DFT results

- SrTlNaF6 in P-31c, trigonal: HSE06 calculated band gap 5.77 eV
- Lu8Te in P-62m: r2SCAN calculated band gap 0.00 eV
- C11H8N2S in P21: HSE06 calculated band gap 3.70 eV
- Sn6Fe6Zr in P6/mmm, hexagonal: r2SCAN calculated band gap 0.00 eV
- Cs2GeS3 in C2/m, monoclinic: HSE06 calculated band gap 3.55 eV
- BiHgMgLi in F-43m, cubic: HSE06 calculated band gap 0.14 eV
- Zn3CuPt6 in P21/m, monoclinic: r2SCAN calculated band gap 0.00 eV
- RhCuTeO6 in P-31c, trigonal: HSE06 calculated band gap 0.39 eV
- SrCoAsO6 in P312: HSE06 calculated band gap 2.11 eV
- Rb2SrCaBr6 in P21/c: HSE06 calculated band gap 5.89 eV
- TlNiPuS3 in Cmcm: HSE06 calculated band gap 0.00 eV
- SnGaSe in R-3m, rhombohedral: HSE06 calculated band gap 0.00 eV
- Pu2LaI6 in C2/m, monoclinic: HSE06 calculated band gap 0.00 eV
- GaCo6Ti in P4/mmm, tetragonal: r2SCAN calculated band gap 0.00 eV
- AcScP2O8 in P-3m1, trigonal: r2SCAN calculated band gap 4.72 eV
- RbSbH2Br8 in P-1: HSE06 calculated band gap 2.05 eV
- LaNiSb2 in I4/mmm: r2SCAN calculated band gap 0.00 eV
- RuNi2NaO6 in R3, rhombohedral: HSE06 calculated band gap 1.95 eV
- Cu3SeI in P1, triclinic: HSE06 calculated band gap 1.28 eV
- RhF3 in Fd-3m, cubic: HSE06 calculated band gap 3.18 eV
- BaVTeO6 in P-31c: HSE06 calculated band gap 3.17 eV
- V2Rh3Zn in P4/mmm: r2SCAN calculated band gap 0.00 eV
- CrBi2Tl3Te6 in C2/m, monoclinic: HSE06 calculated band gap 0.09 eV
- BaAu4Ge2 in C2/m: r2SCAN calculated band gap 0.00 eV
- SnHgAg2Se2S2 in Fmm2, orthorhombic: HSE06 calculated band gap 0.59 eV
- IrLa5Ge2 in Pbam, orthorhombic: r2SCAN calculated band gap 0.00 eV
- GaCdAg2F8 in P2/m, monoclinic: HSE06 calculated band gap 0.83 eV
- RuGa2Sr6O12 in C2/m, monoclinic: HSE06 calculated band gap 0.86 eV
- Tc2AcO8I in P-3m1, trigonal: HSE06 calculated band gap 2.29 eV
- Ga3Rh in Cmcm, orthorhombic: r2SCAN calculated band gap 0.00 eV
- C16H13Cl2N3S in C2/c: HSE06 calculated band gap 2.72 eV
- ZnCr4GeC2 in P-6m2, hexagonal: r2SCAN calculated band gap 0.00 eV